DFT results

1. underdense amorphous InGaZnO₄ of density 5.24 g/cm³, Ga atom (neighbours O at 1.89, 1.89, 1.97 and 2.01 Å; H at 1.62 Å; nearest metal Zn at 2.93 Å; 1.62 Å from the defect) at interstitial H (charge -1; as H on metal; nearest metals Ga at 1.6 Å, Zn at 2.4 Å, Zn at 2.4 Å, Zn at 2.8 Å and In at 3.0 Å): DFT (r2SCAN) (remark: not checked against measurements; a learned potential made the glass; usually not the lowest form at this charge; without the cell's charged background, about 0.2 eV higher per unit of positive charge; with the core hole its sign may differ) initial-state Ga 1s binding-energy shift (relative to its element's mean in the defect-free film) -0.37 eV, initial-state Ga 1s binding-energy shift (relative to the same atom without the defect) -0.22 eV